Simulation summary

Task: estimate the HSE06 ΔSCF on r2SCAN+rVV10 geometries result for a C atom (bonded to 3 H and Al) of intact adsorbed AlMeCl2 on α-cristobalite SiO2(101) with 4.9 single silanols per nm² (coverage 0.61 per nm²) (remark: its lab check passed, but had no case like this).
Answer: C 1s core-level binding energy (CLBE, from the surface's pre-adsorption vacuum level, aligned to one measured peak) 289.05 eV